{"compound": "Mo(NO)* on Mo(110)", "method": "rev-vdW-DF2", "remark": "this method missed its lab check; a ligand is bound by another atom than usual; some starts fell apart, so it may be short-lived", "formation energy referenced to solid Mo and gas-phase NH3, H2O and H2 [eV]": 1.50}
{"compound": "clean m-ZrO2(-111)", "system": "F atom (bonded to Zr of the surface) of reacted ClF3 (split into ClF (on O and Zr) and 2 × F (on Zr)), adsorbate coverage of 0.75 per nm²", "method": "r2SCAN ΔSCF on r2SCAN+rVV10 geometries", "remark": "its lab check passed, but had no case like this; other products may be lower", "F 1s binding energy (referenced to the vacuum level of the adsorbate-free surface, calibrated to one measured line) [eV]": 688.68}
{"compound": "gas-phase dissociative ionization e⁻ + GeMeI2 → GeMeI⁺ + I + 2 e⁻", "method": "ωB97M-V//ωB97X-D3(BJ)", "remark": "not checked against measurements", "reaction threshold energy from thermochemistry at 0 K [eV]": 9.80}
{"compound": "the gas-phase ion-pair formation e⁻ + NiF(OH) → Ni(OH)⁺ + F⁻ + e⁻", "method": "CCSD(T)//ωB97X-D3(BJ)", "remark": "not checked against measurements", "reaction threshold energy from thermochemistry at 0 K [eV]": 10.26}
{"compound": "low-density amorphous InGaZnO4 (4.75 g/cm³)", "system": "Ga atom (bonded to 4 O; 3.46 Å from the defect) at an O vacancy (charge +2; the missing O was bonded to 1 In, 1 Ga and 1 Zn; nearest metals Zn at 1.9 Å, In at 2.2 Å, Ga at 2.5 Å, Ga at 3.2 Å and Ga at 3.3 Å)", "method": "r²SCAN", "remark": "not checked against measurements; a learned potential made the glass; without the cell's charged background, about 0.2 eV higher per unit of positive charge; with the core hole its sign may differ", "initial-state gallium 1s core-electron binding energy minus its mean value in the film without defects [eV]": -0.12, "initial-state gallium 1s core-electron binding energy minus that of the same atom without the defect [eV]": 0.19}
{"compound": "wet-etch reaction in which HF in water breaks the Si-Si bond of silicon modeled as a Si(OH)2F-SiH3 cluster", "system": "3 added explicit waters, c(etchant) = 1 mol/L, associative path instead of the lowest path located", "method": "DLPNO-CCSD(T)/CBS//B3LYP-D4 plus ωB97M-V/SMD solvation", "remark": "this method missed its lab check", "maximum Gibbs energy rise from the reactants or any minimum to a later transition state at 25 °C [kJ/mol]": 100.0}
{"compound": "elementary step CH2C(CH2)C(CH2)CH2* + * → CH2C(CH)C(CH2)CH2* + H* on RuAl(100) with Al termination", "method": "harmonic transition-state theory on RPBE//rev-vdW-DF2", "log10 of the forward rate coefficient in s⁻¹ at 200 °C": -6.3, "log10 of the forward rate coefficient in s⁻¹ at 300 °C": -2.9, "log10 of the forward rate coefficient in s⁻¹ at 400 °C": -0.6, "300 °C reverse rate constant per site at unit coverages, log10(k/s⁻¹)": 7.4}
{"compound": "bixbyite In2O3", "space_group": "Ia-3", "system": "F on O's site next to Ga on In's site, charge +1, on the In site with 6 O at 2.13 to 2.23 Å", "method": "r²SCAN", "remark": "such values missed their lab check", "O 1s EB(defective) − EB(pristine) in the initial-state picture for an atom 3.4 Å from the defect centre [eV]": 0.43, "O 1s EB(defective) − EB(pristine) in the initial-state picture for an atom 3.9 Å from the defect centre [eV]": 0.33, "O 1s EB(defective) − EB(pristine) in the initial-state picture for an atom 4.1 Å from the defect centre [eV]": 0.33, "O 1s EB(defective) − EB(pristine) in the initial-state picture for an atom 4.2 Å from the defect centre [eV]": 0.28}
{"compound": "amorphous SiOC (9 at.% C, no H, modeled as Si42C10O64)", "system": "one NH3 molecule, static geometry at the minimum-energy site of one simulation cell, centre 2.31 Å from the closest atom of the guest-free glass, closest contact N···Si = 2.00 Å", "method": "r2SCAN+rVV10", "remark": "the glass is a bond-switching model; for the intact gas, which may also react with the glass", "7th highest harmonic vibrational wavenumber of the guest in the rigid glass [cm-1]": 840, "8th highest harmonic vibrational wavenumber of the guest in the rigid glass [cm-1]": 760, "9th highest harmonic vibrational wavenumber of the guest in the rigid glass [cm-1]": 400, "10th highest harmonic vibrational wavenumber of the guest in the rigid glass [cm-1]": 330, "11th highest harmonic vibrational wavenumber of the guest in the rigid glass [cm-1]": 200, "12th highest harmonic vibrational wavenumber of the guest in the rigid glass [cm-1]": 140}
{"compound": "gas-phase dissociative electron attachment e⁻ + CF3COMe → CF3⁻ + CH3CO", "system": "parent molecule: 1,1,1-trifluoroacetone", "method": "B2GP-PLYP-D3(BJ)//ωB97X-D3(BJ)", "remark": "not checked against measurements", "reaction threshold energy from thermochemistry at 0 K [eV]": 1.82}
{"compound": "substitutional F at the O site in a-InGaZnO with In:Ga:Zn = 1:3:6", "system": "O site with Ga–O = 1.83 Å and Zn–O = 1.94, 1.94, 2.40 Å before defect formation", "method": "DD-PBE0", "remark": "a learned potential made the glass; not checked against measurements; one site in one model", "V_O filling energy per ½F2 (charge 0 vacant, +1 occupied, εF at the CBM, negative if energy is released) [eV]": -3.60, "V_O filling energy per ½F2 (charge +2 vacant, +1 occupied, εF at the CBM, negative if energy is released) [eV]": -5.00}
{"compound": "isolated neutral Ni–Re diatomic system", "system": "lowest electronic state found, relative to the separated-atom limit", "method": "scalar-relativistic LDA", "remark": "not checked against measurements; lacks spin-orbit coupling, which matters here", "V(r = 1 Å) [eV]": 135.6, "V(r = 1.1 Å) [eV]": 79.72, "V(r = 1.2 Å) [eV]": 46.35, "V(r = 1.3 Å) [eV]": 26.34, "V(r = 1.4 Å) [eV]": 14.31, "V(r = 1.5 Å) [eV]": 6.752}
{"compound": "bare Ru(0001) slab", "system": "reaction [C7H5O]* + HfCp(NMe2)3 → NMe2* + [C7H5O]Hf(C5H5)(NMe2)2* (HfCp(NMe2)3 = (cyclopentadienyl)tris(dimethylamido)hafnium) at a full inhibitor layer of benzaldehyde (bound by benzaldehyde → C7H5O* + ½ H2; 2.5 per nm²), 1.57 nm² supercell", "method": "r2SCAN+rVV10", "remark": "not checked against measurements; a higher saddle may lie on the way; a surface atom is drawn up, over an unknown barrier; from a constrained structure, not a true saddle", "transition-state level, with the zero of energy at the separated reactants [eV]": 1.31, "Ea from the adsorbed state [eV]": 2.32}
{"compound": "the aqueous cleavage of the Si-O bond of Si(OSiH3)(OH)2-OSiH3 (a cluster model of SiO2) by acetic acid", "system": "3 further explicit waters, etchant at 1 mol/L, associative path", "method": "ωB97M-V/SMD//B3LYP-D4", "remark": "this method missed its lab check", "gas-phase electronic contribution to the activation free energy at 25 °C [kJ/mol]": -7.2, "implicit solvation contribution to the free energy barrier at 25 °C [kJ/mol]": 14.6, "ZPE contribution to ΔG‡ at 25 °C [kJ/mol]": 9.6, "thermal enthalpy contribution to the Gibbs free energy of activation at 25 °C [kJ/mol]": -2.9, "−TΔS contribution to ΔG‡ at 25 °C [kJ/mol]": 63.5}
{"compound": "AlCu", "space_group": "#12", "system": "vacancy on the Cu sublattice, mult. 4, site sym. m, lowest such form obtained, beta = 125°", "method": "r2SCAN + dilute-defect thermodynamics with r2SCAN vibrations", "remark": "this method missed its lab check on diffusion in compounds", "log₁₀ of the thermal-equilibrium defect concentration per lattice site at 400 °C at exact stoichiometry": -3.7, "log10 of the equilibrium defect site fraction (per lattice site) at 400 °C, 0.2 at.% Al excess": -3.1, "log10 of the equilibrium defect site fraction (per lattice site) at 400 °C, 0.2 at.% Cu excess": -4.2}
{"compound": "Ca-substituted rutile TiO2 with interstitial hydrogen (8-f.u. supercell, 1 Ca_Ti, 2 H_i)", "system": "T = 0 K, single domain, strain fixed at the zero-stress geometry, most favorable configuration found, SG Cm, ideal rutile cell axes, a ≤ b", "method": "LDA", "remark": "the same calculation in r2SCAN+rVV10 missed its lab check; undoped rutile TiO2 comes out much too soft", "large-signal εr (E ∥ b, ±1 MV/cm)": 69.1, "induced polarisation along the b axis at 1 MV/cm, in the stiffer sense [μC/cm2]": 5.85, "dielectric energy density at 1 MV/cm applied in the less easily polarised sense of the b axis [J/cm³]": 2.86, "induced polarization ΔP at E = 1 MV/cm in the more polarizable sense of b [μC/cm2]": 6.21, "ESD at 1 MV/cm along b (softer bias polarity) [J/cm³]": 3.10}
{"compound": "dried amorphous SiO2, with strained, exposed Si and 1.4 free OH per nm²", "system": "reaction O-H* + SnCl4 → O-SnCl3* + HCl, 1.45 nm² cell, gas at 10 Pa", "method": "transition-state theory on HSE06-D3(BJ)//r2SCAN+rVV10", "remark": "r2SCAN+rVV10 missed its lab check on sticking probabilities; one patch of a glass that a learned potential made; the slab has a lower form; with estimated vibrations", "log10 of the net rate per site in s⁻¹ at 150 °C, for this reaction in the absence of competing ones": -2.0, "log10 of the net rate per site in s⁻¹ at 250 °C, for this reaction in the absence of competing ones": -1.6, "log10 of the net rate per site in s⁻¹ at 350 °C, for this reaction in the absence of competing ones": -1.3, "log10 of the net rate per site in s⁻¹ at 450 °C, for this reaction in the absence of competing ones": -1.1}
{"compound": "an O vacancy near the interface of amorphous Al2O3 on amorphous InGaZnO4", "system": "0.2 Å into the amorphous InGaZnO4 from interface 1, total charge +1, reaction: H in the O vacancy → the vacancy + H on a nearby anion", "method": "HSE", "remark": "one path at one site in one model; not checked against measurements", "ΔE‡ (forward) [eV]": 1.69}
{"compound": "aqueous conversion of [Zr(C5H7O2)(OH)3(H2O)] (distorted octahedral, singlet, ligand bound by 2 carbonyl O) to [Zr(C5H7O2)(OH)3] (trigonal bipyramidal, singlet, ligand bound by 2 carbonyl O)", "system": "balanced by liquid water; ligand, in any protonation state: acetylacetonate", "method": "LC-ωPBE-D3(BJ)/SMD//B3LYP-D4 with no outer waters", "remark": "not checked against measurements", "ΔG°(25 °C) [kJ/mol]": 16.3}
{"compound": "Y/Cl co-substituted anatase TiO2 with 1 Y on the Ti sublattice and 1 Cl on the O sublattice per 8 f.u.", "system": "most stable ordering identified (Cm), optimized at zero stress", "method": "HSE06 on r2SCAN+rVV10 geometries", "remark": "not checked against measurements; functionals give different space groups", "calculated VBM–CBM gap [eV]": 3.87}
{"compound": "breakdown of Al(CH3)Cl2 already adsorbed on nickel (111) into AlCl2* and CH3*", "method": "rev-vdW-DF2", "remark": "this method missed its lab check; no saddle, as the path falls straight to the products", "energy of the highest point on the proposed path relative to the gas-phase reactant [eV]": -1.57}
{"compound": "gas-phase dissociative electron attachment e⁻ + CH2=C=CH2 → CH2C≡CH + H⁻", "system": "parent molecule: allene", "method": "B2GP-PLYP-D3(BJ)//ωB97X-D3(BJ)", "remark": "not checked against measurements", "reaction threshold energy from thermochemistry at 0 K [eV]": 3.26}
{"compound": "Al_5 cluster adsorbed on Rh(111)", "system": "no reaction with the surface", "method": "GGA-PBEsol", "remark": "the same calculation in r2SCAN+rVV10 missed its lab check; a larger cell may hold a lower, longer shape", "energy of the heaped or upright form less the flat-lying form [eV]": 2.06}
{"compound": "the gas-phase dissociative electron attachment e⁻ + Htfac → tfac + H⁻", "system": "parent molecule: trifluoroacetylacetone (enol), tfac: the neutral radical of the trifluoroacetylacetonato ligand", "method": "B2GP-PLYP-D3(BJ)//ωB97X-D3(BJ)", "remark": "not checked against measurements", "reaction threshold energy from thermochemistry at 0 K [eV]": 3.59}
{"compound": "alpha-aluminum(III) oxide", "system": "Mg-on-Al substitution adjacent to a vacancy on the O sublattice, charge state -1", "method": "r²SCAN", "remark": "such values missed their lab check", "oxygen 1s initial-state core-level shift (CLS) in binding energy with respect to the pristine crystal, for the one atom with the lower value among 2 inequivalent types 3.0 Å from the center of the defect [eV]": -0.96, "initial-state chemical shift of the oxygen 1s binding energy, referenced to the perfect lattice, for the atom with the higher value of 2 distinct kinds lying 3.0 Å from the centre of the defect [eV]": -0.28, "O 1s EB(defective) − EB(pristine) in the initial-state picture for an atom 3.3 Å from the defect centre [eV]": -0.26, "O 1s EB(defective) − EB(pristine) in the initial-state picture for an atom 3.4 Å from the defect centre [eV]": -0.35}
{"compound": "a Zn vacancy with added H near the interface of amorphous HfO2 on amorphous InGaZn4O7", "system": "2.2 Å into the amorphous InGaZn4O7 from interface 1", "method": "TASK", "remark": "one site in one model; one charge is only metastable; the glass itself may hold the carrier; the passivant doesn't stay bonded at the defect; the defect moves or rebonds away from this site; includes a wider rearrangement of the stack; the same calculation in HSE06 missed its lab check", "thermodynamic transition level ε(+3/+2) relative to the valence band maximum of amorphous InGaZn4O7 [eV]": -0.40}
{"compound": "Ni(PF3)4/AlH(CH3)2 thermal ALD of NiAl (Ni(PF3)4 dosed first) on Al/Ni-terminated NiAl(110)", "system": "doses: 10 Pa for 2 s then 100 Pa for 10 s, with 5 s purges", "method": "a mean-field microkinetic model on r2SCAN+rVV10//rev-vdW-DF2 (worse than guessing on published processes)", "remark": "this model missed its lab check; saturation is unsure, as dense layers rebuild the surface; no growth of NiAl, with solid C favoured; that may be false, as this functional puts deposition too far uphill", "net growth per cycle (GPC) of Al at 100 °C [atoms/nm²]": 0.00, "net growth per cycle (GPC) of Ni at 100 °C [atoms/nm²]": 0.00, "net growth per cycle (GPC) of Al at 200 °C [atoms/nm²]": 0.00, "net growth per cycle (GPC) of Ni at 200 °C [atoms/nm²]": 0.00}
{"compound": "GaAs", "space_group": "F-43m", "system": "Zn on Ga's site at the coherent twin boundary on (111), a rotation twin, charge -1, relative to its site in the bulk on the polar fault's lower-energy side", "method": "PBEsol on rescaled r2SCAN geometries (VASP)", "remark": "not checked against measurements; uncertain by about 0.005 eV from the potential step across the fault", "relative defect energy ΔE at a hexagonal (h) site 1.2 Å from the fault mid-plane towards the anion-polar face [eV]": 0.008, "relative energy of the site with local cubic stacking 2.0 Å from the fault midplane on the cation-face side [eV]": 0.014, "relative defect energy ΔE at a cubic (k) site 4.5 Å from the fault mid-plane towards the anion-polar face [eV]": 0.000}
{"compound": "CH3C(O)N* + O* → CH2C(O)N* + OH* on Cu(111)", "method": "optB88-vdW//rev-vdW-DF2", "remark": "not checked against measurements", "reaction energy with each species adsorbed separately [eV]": 0.79}
{"compound": "Pd (palladium)", "space_group": "#225", "system": "bound vacancy–sulfur pair, exposed to S2 gas at 1 bar, equilibrium vacancy population, compound formation suppressed", "method": "r²SCAN", "remark": "not checked against measurements; run without spin, though r2SCAN would give the crystal moments; beyond the dilute limit, so only a formal value", "log10 of the equilibrium concentration of dissolved S in atoms per host atom at 100 °C": 4.0, "log10 of the equilibrium concentration of dissolved S in atoms per host atom at 400 °C": 0.7, "log10 of the equilibrium concentration of dissolved S in atoms per host atom at 800 °C": -0.8}
{"compound": "freestanding (111)-oriented monoclinic HfO2 (P21/c) thin film with a thickness of 5 cation layers", "system": "under -3% biaxial strain, clean surfaces", "method": "one-shot HSE06 on r2SCAN+rVV10 orbitals and geometries", "remark": "not checked against measurements; the k-mesh can miss a band edge", "electron affinity (EA) based on the bulk conduction band edge, averaged over the top and bottom surfaces [eV]": 2.20}
{"compound": "gas-phase dissociative electron attachment e⁻ + Zr(NMe2)2(OH) → Zr(NMe2)2 + OH⁻", "method": "PBE0-D3(BJ)//ωB97X-D3(BJ)", "remark": "not checked against measurements; a ground state's spin is unsure", "reaction threshold energy from thermochemistry at 0 K [eV]": 3.92}